Calculated properties

crystal & symmetry & case & theory & remark & result \\
\hline
Cd7Se6Te & I-4m2 & Cl substituting for Se (site 2 of 3), 1 in 12 & r2SCAN+D3(BJ) & doubtful & net μ_spin per cell 0.366 μB; largest single-site spin moment (m_max) 0.018 μB \\
USb (uranium antimonide) & Pm-3m, no. 221 & Bi dopant on a Sb site, on 1 of 16 sublattice sites & DFT (LDA) & - & DOS within ~0.4 eV of EF 2.819 states/eV per atom; spin polarization P close to the Fermi level 70.73 %; net μ_spin per cell 41.14 μB; largest single-site spin moment (m_max) 2.182 μB \\
YSeF (yttrium fluoroselenide) & P4/nmm, no. 129 & neutral vacant F site, 24-atom supercell, referenced to the pure elements & DFT (LDA) & doubtful: it includes the strain energy of another functional's geometry & E_form 6.3 eV \\
Cs2TaBr6 & Fm-3m & (110) surface, 15.1 Å film & DFT-r2SCAN & - & DOS within ~0.2 eV of EF 1.264 states/eV per atom \\
bismuth aluminum oxide (BiAlO₃) & Pcca, no. 54 & (001) facet, 9.8 Å thick & HISS+SOC & - & electron affinity (EA) 3.4 eV \\
ScPt6In & P4/mmm & Al substituting for In, 1 in 4 & MS-PBEl & - & DOS within ~0.4 eV of EF 0.568 states/eV per atom \\
Ga₃NPSb & Imm2, no. 44 & (100) facet, 7.3 Å thick & PET-MAD-S 1.6 (machine-learned potential) & - & surface energy σ 0.5 J/m² \\
monoclinic zinc molybdate & - & (110) facet, 7.2 Å thick & DFT-PBEsol & - & valence band maximum below the vacuum level 8.0 eV \\
C₈N₄H₂₄BrCl & P2₁, no. 4 & - & DFT-HSE06 & - & calculated energy gap 6.3 eV \\
scandium indium nitride (Sc₂InN₃) & Pmmm, no. 47 & neutral vacant N site (site 4 of 4), 48-atom supercell, referenced to the pure elements & DFT-r2SCAN & - & E_form 4.4 eV \\
L10 manganese aluminum & - & Fe dopant on an Al site, on 1 of 16 sublattice sites & r2SCAN+rVV10 & - & substitutional energy 0.7 eV \\
La-Rh-Ga-Sn compound La₂Rh₄GaSn₃ & P-4m2, no. 115 & neutral vacant Rh site (site 2 of 3), periodic cell with 30 atoms & DFT-r2SCAN & - & average displacement of first-nearest-neighbor atoms away from the defect site -0.221 angstrom; maximum host-atom displacement 0.271 angstrom \\
SrNiTeO₆ & P312, no. 149 & (11-20) facet, 7.5 Å thick & DFT-PBEsol & doubtful: the gap is so narrow that the bands may be crossed or inverted & calculated energy gap 0.1 eV \\
La2Pd3Zn4Al & P-4m2 & neutral Pd-on-Zn antisite (site 2 of 3), 30-atom cell, from the pure elements & DFT-r2SCAN & - & E_form -0.2 eV \\
strontium magnesium iridium germanide (Sr₂MgIr₄Ge₃) & P-4m2, no. 115 & Zn dopant on a Mg site, on 1 of 4 sublattice sites & r2SCAN+SOC & - & DOS within ~0.4 eV of EF 0.376 states/eV per atom \\
Sc2BiO & P4/nmm & (001) surface, 8.3 Å film & r2SCAN+rVV10 & - & DOS within ~0.2 eV of EF 0.690 states/eV per atom \\